Crystal	Symmetry	System	Functional	Remark	no. of unpaired e⁻ (charge +5)	no. of unpaired e⁻ (charge +4)	no. of unpaired e⁻ (charge +3)	no. of unpaired e⁻ (charge +2)	no. of unpaired e⁻ (charge +1)	no. of unpaired e⁻ (charge -1)
ordered Mg₀.₂₅Zn₀.₇₅Se	No. 215	Ta interstitial (Taᵢ), alloy with an ordered atomic arrangement	r2SCAN	the spin is unsure; a lower state may be missing	0.0	1	2	3	2	0.0